crystal; theory; remark; log10(kf/s⁻¹) at 200 °C; log10(kf/s⁻¹) at 300 °C; log10(kf/s⁻¹) at 400 °C; log10 of the reverse rate coefficient in s⁻¹ per surface site at 300 °C, for unit coverages of the reacting species; log10 γ at 300 °C, γ = reaction probability per gas-surface collision
Al(N(CH3)2)F2* -> AlF2* + N(CH3)2* on D023-ZrAl3(110), Al terminated; harmonic transition-state theory on r2SCAN+rVV10//rev-vdW-DF2; the same calculation in rev-vdW-DF2 missed its lab check on barriers; 3.7; 5.4; 6.7; 6.1; 0.0